{"compound": "ZrZn2Sn", "space_group": "P4/mmm", "method": "r²SCAN", "computed band gap with spin-orbit coupling [eV]": 0.00}
{"compound": "Hf3Zr3GaSb2", "space_group": "P-62m", "method": "r²SCAN", "computed band gap with spin-orbit coupling [eV]": 0.00}
{"compound": "C10H10AuN2O2S8", "space_group": "P21/c", "method": "r2SCAN+rVV10", "computed band gap with spin-orbit coupling [eV]": 0.00}
{"compound": "Pd7Pt3Cu2", "space_group": "P2/m", "method": "r²SCAN", "computed band gap with spin-orbit coupling [eV]": 0.00}
{"compound": "Np2N3", "space_group": "Ia-3", "method": "r²SCAN", "computed band gap with spin-orbit coupling [eV]": 0.00}
{"compound": "Hf2Ni3Al9", "space_group": "C2/c", "method": "r²SCAN", "computed band gap with spin-orbit coupling [eV]": 0.00}
{"compound": "ZnIn6Bi", "space_group": "C2/m", "method": "r²SCAN", "computed band gap with spin-orbit coupling [eV]": 0.00}
{"compound": "Ra3Nb2S7", "space_group": "I4/mmm", "method": "HSE06", "computed band gap with spin-orbit coupling [eV]": 0.00}